Simulation summary

Crystal; Space group; Theory; Result
Sr2Cu2SbAs; Imma; DFT-PBEsol; V/N 23.1 A^3/atom
monoclinic calcium niobium oxide CaNb3O8; Cm, No. 8; DFT-r2SCAN; ΔHf -2.99 eV/atom